Calculated properties

- Si, tantalum interstitial (Ta_i), charge +2, spin 3/2, about Td symmetry, nucleus: Si with 4 Si at 2.35 to 2.36 Å, 4.54 Å from the atom with the most spin, mean of 12 alike: PBEsol on HSE06 geometries (remark: sensitive to the k-mesh) net spin on the atom (in its Voronoi cell) 0.013 electrons
- baddeleyite-type HfO2, hydrogen-hydrogen pair (H_i–H_i), charge +1, spin 1/2, about C1 symmetry, nucleus: Hf with 7 O at 2.10 to 2.23 Å and 1 H at 2.37 Å, with the most spin: r2SCAN on HSE06 geometries (remark: this charge is never the stable one) net spin on the atom (in its Voronoi cell) 0.276 electrons
- 4H-SiC, fluorine-for-carbon substitution (F_C), 4H polytype, charge 0, spin 1/2, on the quasi-cubic site of C, about Cs symmetry, nucleus: Si with 4 C at 1.88 to 1.89 Å, 2.87 Å from the atom with the most spin, mean of 2 alike: DD-PBE0 on HSE06 geometries net spin on the atom (in its Voronoi cell) 0.008 electrons
- β-Si3N4 (space group P63/m), B on Si's site next to P on Si's site, charge +1, spin 1/2, about C1 symmetry, nucleus: P with 4 N at 1.65 to 1.67 Å, part of the defect, 4.1 Å from the atom with the most spin: HSE06 net spin on the atom (in its Voronoi cell) 0.000 electrons
- low quartz (SiO2), tin-boron pair (Sn_Si–B_Si), charge 0, spin 1/2, about C1 symmetry, nucleus: Si with 4 O at 1.60 to 1.65 Å, 3.11 Å from the atom with the most spin: r2SCAN on HSE06 geometries net spin on the atom (in its Voronoi cell) -0.003 electrons
- zircon (ZrSiO4), nitrogen-for-oxygen substitution (N_O), charge 0, spin 1/2, about Cs symmetry, nucleus: Si with 3 O at 1.62 Å and 1 N at 1.71 Å, 1.71 Å from the atom with the most spin: r2SCAN on HSE06 geometries net spin on the atom (in its Voronoi cell) 0.010 electrons